Computed values

According to DFT (r2SCAN), NaSe (disodium diselenide) in P63/mmc has a volume of 25.3 Å³/atom. At the DFT (r2SCAN) level, a neutral Ni-on-Co antisite (NiCo) (next to 4 B, 3 Co, 5 Fe and 3 Ni) in Fe3Co4NiB4 in Cmm2 (cell size N_atoms = 36) shows a DOS near E_F (about ±0.4 eV) of 0.548 states/eV per atom, a spin polarization ratio near the Fermi energy of -53.63 %, a total spin moment m_s of the cell of 37.3 μ_B and a maximum atom-resolved spin moment of 2.591 μ_B. According to DFT (r2SCAN), the Y5CuTe4 (110) surface in I4/m (film thickness 13.4 Å) has a WF of 3.41 eV. At the DFT (r2SCAN) level, Ba2AuP in R-3m (remark: doubtful) shows an orientationally averaged effective hole mass (harmonic average) of 1.142 mₑ. According to r2SCAN+SOC, In substituting for Si (site 7 of 10) in SnGe3Si10 in R3m (1 in 30) has a DOS near E_F (about ±0.4 eV) of 0.102 states/eV per atom. At the DFT (PBEsol) level, SrMgIrO6 in P312 shows a DOS near E_F (about ±0.4 eV) of 0.539 states/eV per atom. According to hybrid DFT (HSE06), a neutral Pd vacancy defect (VPd) (next to 3 Hf, 3 In, 4 Pd and 1 Zr) in HfZrPd4In2 in P-6m2 (cell size N_atoms = 32) has a DOS near E_F (about ±0.4 eV) of 0.417 states/eV per atom. At the DFT (r2SCAN) level, a neutral Y vacancy defect (VY) (next to 12 Ir, 1 Y and 3 Zr) in Y3ZrIr8 in Cm (36-atom supercell, elemental reference states) shows a formation enthalpy of 3.32 eV.